Calculated properties

At the MEAM (force field) level, the (010) surface of Ni3Cu (space group C2/m) (7.4 Å film) shows a surface formation energy of 1.83 J/m2.
According to EAM (force field), Ti$_{3}$TaCoAl$_{5}$ (space group P4mm, tetragonal) (remark: doubtful: it relaxed to a cell whose proportions differ from the given one's by over 8%) has a lowest q = 0 optical phonon frequency ν$_{opt}$ (minus sign if imaginary) of 32.58 cm^-1.
According to r²SCAN+SOC, an Au-on-Nb substitution ($\mathrm{Au_{Nb}}$) in D022 NbAl$_{3}$ (space group I4/mmm, tetragonal) (substitution level 1/9) has a density of states N(E) averaged over approximately E$_{F}$ ± 0.4 eV of 0.197 states/eV per atom.
At the PBEsol level, the (100) surface of Mn4GaAl (space group Cmmm) (7.8 Å film) (remark: doubtful) shows a density of states N(E) averaged over approximately E$_{F}$ ± 0.2 eV of 0.742 states/eV per atom, a degree of spin polarisation around E$_{F}$ of 5.39 % and a maximum spin magnetic moment on a single atom of 1.534 Bohr magnetons.
According to PBEsol, B substituting for P in LaCo2SiP (space group I4mm) (1 in 5) has a density of states N(E) averaged over approximately E$_{F}$ ± 0.4 eV of 0.785 states/eV per atom, a maximum spin magnetic moment on a single atom of 0.000 Bohr magnetons and a degree of spin polarisation around E$_{F}$ of 1.32 %.
According to PET-OMAD-S (machine-learned potential), Ca$_{3}$ZnIn$_{4}$N$_{4}$ (space group I4mm, tetragonal) has a highest Γ-point phonon frequency of the simulation cell of 647.1 cm^-1.
At the vdW-DF-cx level, Ti$_{8}$N$_{4}$O (space group P$\bar{4}$m2, tetragonal) shows a density of states N(E) averaged over approximately E$_{F}$ ± 0.4 eV of 0.605 states/eV per atom.
According to PBEsol, a neutral Cd-on-Sb antisite ($\mathrm{Cd_{Sb}}$) in RaCdSbF (space group P4/nmm, tetragonal) (calculated in a cell of 32 atoms) (remark: doubtful: the moment doesn't fit the electron count, so bands are partly filled on this k-mesh) has a net μ$_{spin}$ per cell of 0.504 Bohr magnetons and a maximum spin magnetic moment on a single atom of 0.075 Bohr magnetons.